crystal	space group	system	theory	result
zircon-type TbCrO<sub>4</sub>	-	-	HSE06	formation energy -2.59 eV/atom
orthorhombic LaAg<sub>4</sub>Ga<sub>2</sub> intermetallic	Cmmm, #65	-	r2SCAN	bulk modulus 86 GPa
zinc-blende GeSi	F-43m, #216	-	r²SCAN, averaged at 300 K, over all directions	mean hole mass 0.26 mₑ
LiLa(CN2)2	P21/m	-	G₀W₀@r²SCAN (with r²SCAN's spin-orbit coupling added)	theoretical least direct gap by G0W0 with spin-orbit coupling 5.28 eV; theoretical excess of the least direct gap over the band gap by G0W0 with spin-orbit coupling 0.21 eV
LN-type ZnSnO<sub>3</sub>	-	-	PBEsol, with HSE06's band energies	weighted electron mobility, the mobility times the density-of-states mass to the power 3/2 28 cm²/(V s); electron mobility along c 210 cm²/(V s)
NaGaTe2	I4/mcm	-	r²SCAN+rVV10	volume 28.3 Å³/atom
tetragonal calcium platinum indium phosphide Ca<sub>2</sub>Pt<sub>7</sub>InP<sub>3</sub>	I-4m2, #119	(0 0 1) face	r2SCAN	surface energy 1.33 J/m2
LaAsO4	I41/amd	temperature: 300	r2SCAN	lattice thermal conductivity along c at 300 K by the Boltzmann equation in r2SCAN 11.66 W/(m K)
fluorite-type CoSi<sub>2</sub>	-	-	r2SCAN	resistivity at 300 K of a square wire 8 nm wide in r2SCAN 19.1 μΩ cm
tetragonal MnFeCo<sub>2</sub> intermetallic	P4/mmm, #123	-	r²SCAN+DMFT at 600 K with a fixed double counting, paramagnetic, from the conductivity under 0.5 eV	plasma energy of the conductivity under 0.5 eV by DMFT 4.80 eV
orthorhombic hafnium nickel nitride Hf<sub>8</sub>Ni<sub>4</sub>N	Imma, #74	(1 2 1) face, no spin	r2SCAN	surface energy 2.24 J/m2
CaV2O6	C2/m	-	Boltzmann equation in r²SCAN	share of the lattice thermal conductivity that is tunnelling between modes at 300 K by the Boltzmann equation in r2SCAN 10.81 %; ratio of the best direction's lattice thermal conductivity to the worst's at 300 K by the Boltzmann equation in r2SCAN 3.68; lattice thermal conductivity in its worst direction at 300 K by the Boltzmann equation in r2SCAN 1.87 W/(m K); mean width of the phonons, as a share of their frequency, in r2SCAN at 300 K 3.8 %; mean lattice thermal conductivity in r2SCAN at 300 K 4.06 W/(m K)
monoclinic Ni<sub>3</sub>Se<sub>4</sub>O<sub>10</sub>Cl<sub>2</sub>	C2/m, #12	-	Meep, on r²SCAN+U with the gap of HSE06	wire grid's extinction ratio at 193 nm 29.1 dB; wire grid's transmittance at 193 nm 28 %
monoclinic Hg<sub>3</sub>SbI<sub>2</sub>Cl	Pm, #6	-	HSE06	assured complexity factor of the electrons in HSE06 1.5; assured density-of-states mass of the electrons in HSE06 0.23 mₑ; least vertical distance from the electrons' band to the next, near its edge, in HSE06, up to 5 eV 0.54 eV; mean mass of the heavier carrier in HSE06 0.293 mₑ
hexagonal SrGa<sub>2</sub> intermetallic	P6/mmm, #191	-	r2SCAN	phonon-limited resistivity at 300 K along the best direction 22.16 μΩ cm
Ti3P-type Nb<sub>3</sub>Si	P4<sub>2</sub>/n, #86	-	r2SCAN	ratio of the second-greatest to the greatest of the three principal plasma energies 0.97; share of sunlight that a flat surface absorbs 39 %; transmittance of daylight through a film 10 nm thick 18.1 %; plasmonic quality −ε1/ε2 at 555 nm 0.01; reflectance at 555 nm 56 %; contrast of the reflectance between polarisations at 555 nm 3 points
tetragonal scandium niobium nitride Sc<sub>4</sub>NbN<sub>5</sub>	I4/m, #87	(3 1 0) face	r2SCAN	surface energy 1.45 J/m2
rhombohedral Nb<sub>2</sub>CuAl<sub>3</sub> intermetallic	R-3m, #166	-	r²SCAN+rVV10	width of the hyperbolic range of photon energy 0.00 eV; chroma C* 3; lightness L* 77; redness a* 2; yellowness b* -2; least plasma energy over polarisations 1.90 eV
trigonal GaSiO<sub>3</sub>	P-31m, #162	-	Boltzmann equation in r²SCAN	ratio of the best direction's lattice thermal conductivity to the worst's at 300 K by the Boltzmann equation in r2SCAN 1.66; lattice thermal conductivity in its worst direction at 300 K by the Boltzmann equation in r2SCAN 30.01 W/(m K); mean width of the phonons, as a share of their frequency, in r2SCAN at 300 K 0.7 %; mean lattice thermal conductivity at 300 K by the Boltzmann equation in r2SCAN 43.14 W/(m K)
orthorhombic magnesium tin oxide MgSn<sub>2</sub>O<sub>5</sub>	Cmcm, #63	-	r²SCAN+rVV10	magnetic moment 0.00 μB/atom
Ba3W2O9	R-3c	-	AMSET without the carriers' screening of phonons (r²SCAN's bands fitted to HSE06's, with spin-orbit coupling)	mobility of electrons at 900 K by AMSET 0.0 cm²/(V s); peak power factor with electrons at 900 K by AMSET 0.5 μW/(cm K²); Seebeck coefficient with 10¹⁹ electrons per cm³ at 900 K by AMSET -598 μV/K; peak figure of merit with electrons at 900 K for an assumed lattice 0.05; mobility of electrons at 900 K by AMSET along the second-best axis 0.0 cm²/(V s); rate at which polar phonons scatter electrons in the pure crystal at 900 K 1644.3 per ps
L11 NiCu	R-3m	gap: HSE06, wavelength: 248, period: 100, width: 30, height: 150	Meep, on PBEsol	wire-grid extinction ratio at 248 nm 22.8 dB; wire-grid transmittance at 248 nm 45 %
cubic palladium silicide PdSi	P2<sub>1</sub>3, #198	-	linear response in r²SCAN	electron-phonon coupling λ 0.40
orthorhombic cerium rhodium silicide CeRh<sub>2</sub>Si	Cmcm, #63	-	r2SCAN	density 8.51 g/cm³; energy above competing phases -26 meV/atom; cohesive energy 5.94 eV/atom; states at Fermi level 0.99 per eV per atom